DFT results

At the LAK on r2SCAN geometries level, an O atom (bonded to 3 In and 1 Ga; 3.14 Å from the defect) at an O vacancy (charge +2; the missing O was bonded to 2 In and 2 Ga; nearest metals Ga at 2.0 Å, Ga at 2.1 Å, In at 2.6 Å, In at 2.7 Å and In at 3.6 Å) in amorphous InGaO_x (In/Ga = 3/1) (remark: such values missed their lab check; a learned potential made the glass; the sign means little, as η is near 1) shows a ¹⁷O quadrupolar coupling constant C_Q of -1.29 MHz.

According to PBEsol, In migration by the interstitial mechanism in zinc-blende GaP (space group F-43m) (path: the lowest for long-range travel, charge +1) (remark: a rival form or path lies close; not checked against measurements) has a lowest eigenvalue of the saddle-point elastic dipole tensor relative to the orientation-averaged ground state (positive for lattice expansion) of -4.4 eV, an intermediate principal value of the saddle-point elastic dipole tensor relative to the orientation-averaged ground state (positive = expansive) of -2.9 eV and a max. principal value of the migration dipole tensor, transition state minus orientational average of the ground state (> 0 for expansion) of 5.6 eV.

According to r2SCAN on HSE06 geometries, a carbon–carbon defect pair (C_N–C_N) in sinoite (Si2N2O) (charge -1, spin 1/2, about C1 symmetry, nucleus: C with 3 Si at 1.78 to 1.80 Å, part of the defect and with the most spin) (remark: in a test radical the isotropic part was over 25% off the all-electron value) has a carbon-13 contact hyperfine coupling of 85.2 MHz and a ¹³C anisotropic hyperfine parameter b (A∥ = a + 2b) of 56.5 MHz.

According to RPBE, a •Si≡C_3 centre near the polar-face 4H-SiC/SiO2 interface (0.8 Å into the 4H-SiC from interface 1, the Si face, (0001), of 4H-SiC against SiO2, total charge 0, reaction: among the atoms of Si-H + H2S, a step that breaks Si-H and S-H and forms Si-H, Si-S and O-H) (remark: one path at one site in one model; not checked against measurements) has an initial-state energy relative to the isolated neutral passivated site and gas-phase H2S of 1.71 eV and an energy of the final configuration relative to an isolated uncharged passivated centre and one H2S molecule in vacuum of 2.48 eV.

At the LAK on r2SCAN geometries level, an O atom (bonded to 1 Ga and 2 Zn; 2.59 Å from the defect) at interstitial H (charge -1; as a hydroxyl; nearest metals In at 2.5 Å, In at 2.5 Å, Zn at 2.9 Å, In at 2.9 Å and Zn at 3.0 Å) in amorphous In-Ga-Zn oxide (In:Ga:Zn = 2:1:3) (remark: such values missed their lab check; a learned potential made the glass; metals trap two of the electrons, and in HSE06 such forms are almost never as stable as charge +1; includes a lasting rearrangement of the glass) shows a ¹⁷O quadrupolar coupling constant C_Q of 3.91 MHz.

At the r2SCAN+rVV10 level, perovskite SrTiO3 with 6 Sr replaced by Ba and 6 Ti by Zr in a supercell of 8 formula units (one quasi-random cell, stress-free, space group Cm) (remark: not checked against measurements) shows a calculated band gap of 3.25 eV.

At the HSE06 level, a rhenium dopant on an indium site in cubic In2O3 (on the In site with 6 O neighbours at a mean 2.18 Å, net spin 2 μB at charge +2 and 3 μB at charge +1, in a metastable form at charge +2) (remark: the host also self-traps holes; such barriers missed their lab check, and real ones can be far lower) shows a non-radiative hole-capture barrier by Marcus theory, starting from charge state +1 of 0.21 eV.

According to RPBE, grain boundary diffusion of W along the Σ3(112)[1-10] symmetric tilt boundary of fcc Rh (remark: the same calculation in r2SCAN missed its lab check) has a solute segregation energy from the preferred site in bulk rhodium (negative for binding) of -0.05 eV.

According to optB88-vdW//rev-vdW-DF2, the reaction SiH3CH3* → SiH2CH3* + H* on Si-terminated C54-TiSi2(111) precovered with 4.4 CH3CH(CH3)O per nm² (1.36 nm² cell) (remark: the same calculation in rev-vdW-DF2 missed its lab check on clean surfaces' barriers; the layer has a lower arrangement that the search missed; the saddle has no imaginary mode on a rigid slab; the surface itself rearranges; counts from the reactant's rearranged layer; the top may be too high, as its layer is in a higher form than the reactant's; the search may have missed a lower arrangement of the layer; a reactant or product has no intact minimum; it binds differently on the clean surface; the clean surface's value is doubtful) has an ETS(covered) − ETS(clean), both relative to the gas phase of 1.27 eV.

At the r2SCAN+rVV10 level, the reaction Hf(Me2amd)3* + F* → Hf vacancy + HfF(Me2amd)3(g) (Me2amd = N,N'-dimethylacetamidinate) at a top Hf atom (originally bonded to 6 F) on amorphous HfF4 (1.39 nm² cell) (remark: not checked against measurements; a state may be metastable; one site of one small amorphous model) shows a ΔE_des of the etch product of 3.05 eV.

At the r2SCAN with a full core hole level, the mean spectrum of 8 random O atoms in amorphous indium gallium zinc oxide with an atomic ratio of In:Ga:Zn = 2:3:1 (defect-free, quenched sample 7, 1 eV broadening, energy scale calibrated to ZnO's measured peak) (remark: not checked against measurements; a learned potential made the glass) shows an O K-edge absorption intensity at the top of peak 1 of 2 (as a cross section) of 0.99 Mb and an absolute height of the 2nd of 2 peaks in the oxygen K-edge absorption spectrum of 0.90 Mb.

According to r2SCAN+rVV10, NiCp2 adsorbed on bare TiN(100) (coverage 0.86 per nm², intact) (remark: partly dissociated, with a bond stretched by over 18%; at best metastable, as a reacted form is lower in r2SCAN+rVV10) has a sum of the net atomic Bader charges over the adsorbate of -0.94 e, a ΔΦ_ads of 0.73 eV and an adsorbate spin magnetic moment from Hirshfeld partitioning (absolute value) of 0.00 μ_B.

At the r2SCAN level, an In atom (bonded to 5 O; 3.60 Å from the defect) at an O vacancy holding two H (charge 0; as two H on metals; the missing O was bonded to 3 In and 1 Zn; nearest metals In at 2.0 Å, In at 2.1 Å, In at 2.4 Å, Zn at 2.7 Å and In at 3.3 Å) in amorphous InZnO_x (In/Zn = 2/1) (remark: not checked against measurements; a learned potential made the glass; with the core hole its sign may differ) shows an In 1s binding energy shift in the initial-state approximation, relative to the In mean in the pristine film of -0.11 eV and an initial-state In 1s core-level binding energy shift relative to the same atom in the defect-free structure of 0.04 eV.

According to r2SCAN on r2SCAN+rVV10 geometries, a free-standing (110) film of 10 cation layers cut from zinc blende (F-43m) ZnO (indexed on a 4.5 × 4.5 × 4.5 Å cell, 2×2 cell, with 3 HF taken up on each face per 58 Å² cell) (remark: not checked against measurements; sensitive to the arrangement of H) has a magnitude of the vacuum-level step across the film of 0.01 eV.

According to r2SCAN, an O atom (bonded to 3 Ga; 2.60 Å from the defect) at interstitial H (charge -1; as a hydroxyl; nearest metals In at 2.4 Å, Ga at 2.4 Å, Ga at 2.5 Å, Ga at 2.8 Å and Ga at 3.1 Å) in amorphous InGaO_x (In/Ga = 1/1) (remark: such values missed their lab check; a learned potential made the glass; it may ionize in a larger cell; metals trap two of the electrons, and in HSE06 such forms are almost never as stable as charge +1) has a ¹⁷O quadrupolar coupling constant C_Q of 6.05 MHz and a quadrupole asymmetry parameter η of 0.75.

At the ωB97X-D3(BJ) level, the gas-phase reaction between PtCl2(CO)2 and SiHCl yielding the insertion product Pt(SiHCl2)Cl(CO)2 shows a change in entropy from reactants to products at 298 K and 1 bar of -160.9 J/(mol K) and a ZPE contribution to the enthalpy of reaction of 9.5 kJ/mol.

At the RPBE//rev-vdW-DF2 level, Si3H8* → SiH3SiHSiH3* + H* on Co/Si-terminated CoSi(100) with 1.9 EtCp/nm² preadsorbed (1.56 nm² cell) (remark: not checked against measurements; it may split as it lands) shows a reaction energy for separately adsorbed reactants and products of -0.29 eV.

At the RPBE on rescaled rev-vdW-DF2 geometries level, inward hopping of H atoms at the TiSi(210) surface with Si/Ti termination (axes b < c < a, 1.0 H atoms/nm², from its most stable site up to 2.15 Å deep to that 2.15 to 4.3 Å deep) (remark: not checked against measurements) shows an overall classical barrier height (ZPE excluded) of 0.85 eV.

At the rev-vdW-DF2 level, NH2 adsorbed on Ir(111) precovered with 1.9 (Cp) per nm² (1.61 nm² cell) (remark: the layer rearranges into a lower form than its reference) shows a Bader net charge Q_ads of -0.25 e, a work-function difference between the surface with and without the adsorbate of -0.22 eV and a harmonic ν_max of the adsorbate of 3415 1/cm.

According to HSE06 on r2SCAN geometries, an O atom (bonded to 1 In, 1 Ga and 2 Zn; 3.94 Å from the defect) at two interstitial H from a split H2 (charge 0; as one H on metal and a hydroxyl; the metals nearest to either H are Zn at 1.6 Å, In at 2.7 Å, In at 2.8 Å, Zn at 2.8 Å and In at 3.1 Å) in amorphous In-Ga-Zn oxide (In:Ga:Zn = 2:1:2) (remark: such values missed their lab check; a learned potential made the glass; the sign means little, as η is near 1) has a ¹⁷O quadrupolar coupling constant C_Q of 3.02 MHz.

According to ωB97M-V/SMD//B3LYP-D4, aqueous-phase Hf–O bond scission in the cluster model Hf(OH)3–OZr(OH)3 of doped or mixed HfO2, etchant H2O2 with its O–O bond unbroken (3 further explicit waters, etchant at 1 mol/L, a path on which the metal first binds the new group) (remark: this method missed its lab check; includes the metal's uptake of water; the metal may hold too few waters; forms with a further bridge, which can be much lower, were left out) has a relative electronic energy of the pre-reactive complex (separated reactants set to zero) of -150.6 kJ/mol, an electronic energy of the Hf–O bond-forming first transition state with respect to the separated reactants of -139.3 kJ/mol, an electronic energy of the 1st intermediate (target bond intact, non-water ligand added to the metal) minus the sum of the electronic energies of the isolated reactants of -152.9 kJ/mol and a ΔEel of the H-transfer transition state TS3 vs. separated reactants of -174.7 kJ/mol.

At the r2SCAN+rVV10 level, a free-standing α-Ga2O3(10-10) thin film (corundum, R-3c, 9 cation layers) (indexed on a 5.0 × 5.0 × 13.4 Å cell, bare) (remark: not checked against measurements; the k-mesh can miss a band edge) shows an ionization energy averaged over both surfaces of 7.12 eV, an electron affinity E_vac − EC (avg. of both sides) of 4.64 eV and a calculated band gap (counting any surface states) of 2.47 eV.

At the RPBE on rescaled rev-vdW-DF2 geometries level, C absorbed interstitially just under the Sc-terminated ScSi(010) surface (axes c < a < b, 1.7 C atoms/nm², most stable site up to 2.15 Å deep) (remark: the same calculation in rev-vdW-DF2 missed its lab check on pure metals; a host atom moved far off its site) shows an absorption energy (C referenced to gas-phase CH4 − 2 H2, negative = exothermic) of 2.36 eV and an E − E(C on surface) of -0.43 eV.

According to HISS, a nickel dopant on an yttrium site in cubic Y2O3 (on the Y site with 6 O neighbours at a mean 2.28 Å, net spin 1 μB at charge 0 and 2 μB at charge -1) (remark: the host also self-traps holes; such barriers missed their lab check, and real ones can be far lower) has a non-radiative hole-capture barrier by Marcus theory, starting from charge state -1 of 0.01 eV.

At the r2SCAN level, Cl_i in a-In-Ga-Zn-O (In:Ga:Zn = 1:1:2) (mean over sites) (remark: a learned potential made the glass; not checked against measurements; a lower hop is often missed; one hop doesn't show how mobile it is) shows a lowest single-hop migration barrier of Cl, charge -1 of 1.49 eV.

At the rev-vdW-DF2 level, H loss from SiH3Cl* to give SiH2Cl* and H* on the Si-terminated (110) facet of Mo3Si already carrying 17.7 F adatoms per nm² (1.35 nm² cell) (remark: this method missed its lab check on clean surfaces' barriers; the surface itself rearranges; the layer rearranges into a higher form than its reference, and a lower one may exist; it binds differently on the clean surface) shows an ETS(covered) − ETS(clean), both relative to the gas phase of 4.19 eV.

At the dielectric-dependent r2SCAN hybrid on r2SCAN geometries level, Mg replacing Ga at an edge-type threading dislocation with an a-type Burgers vector in Ga1 N1 (space group P63mc) (Burgers vector 1/3⟨11-20⟩, line along [0001], glide plane (1-100), core structure: 8 ring, one defect per 10.4 Å of line) (remark: the same calculation in r2SCAN missed its lab check in Si; the clean core has a lower form, which was corrected for) shows a defect–dislocation interaction energy at defect charge q = -1, with attraction counted as positive of 1.17 eV.

According to ωB97X-D3(BJ), the product complex of the vapor-phase ligand redistribution Ta(CH3)2Cl3 + Al(CH3)3 → Ta(CH3)3Cl2 + Al(CH3)2Cl (singlet) has a length of the Ta–Cl bond that is cleaved in the reaction of 2.62 Å, a Mayer bond order of the Ta–Cl bond broken in the reaction of 0.48, a length of the Al–C bond that is cleaved in the reaction of 3.77 Å, a Mayer bond order of the Al–C bond broken in the reaction of 0.00, a separation of the tantalum and carbon atoms between which the reaction forms a bond of 2.17 Å and a Mayer bond order of the Ta–C bond formed in the reaction of 1.13.

At the PBEsol + non-self-consistent spin-orbit coupling on rescaled r2SCAN geometries level, an unsupported 1.14-nm-thick nanosheet with (001) faces, made of P1 Ta1 (space group I41md) (8 atomic layers, unlike faces with the top one Ta-terminated, with 9 F atoms/nm² adsorbed in an ordered layer on the top face, 300 K, current along the more conductive in-plane <100> axis) (remark: not checked against measurements; for the clean film: functionals differ widely on its moments) shows a G_bal/G_bal,clean along the same crystal direction of 0.740.

According to B3LYP-D4/C-PCM, the second intermediate in the aqueous cleavage of the Si-Si bond of SiH2(OH)-SiH3 (a cluster model of silicon) by OH⁻ with N(CH3)4⁺ (3 further explicit waters, etchant at 1 mol/L, its parts already together, associative path; at this point: with the bond broken and a new group on the center) has a r(Si–Si_leaving) of 4.226 Å.

According to r2SCAN, Mo1 P1 (space group P-6m2) (WC-type structure, in shear on (0001) along [1-100], other stresses relaxed) has a small-strain shear modulus of 175 GPa.

At the TASK level, substitutional Ga on an Hf site near the amorphous HfO2/amorphous In3GaZn2O8 interface (0.1 Å into the amorphous In3GaZn2O8 from interface 1, at a site bonded to 6 O) (remark: one site in one model; shallow levels aren't counted) shows an energetically favored charge state with the Fermi level at the top of the valence band of amorphous In3GaZn2O8 of 1 e and a charge state of lowest formation energy at the conduction band minimum of amorphous In3GaZn2O8 of -1 e.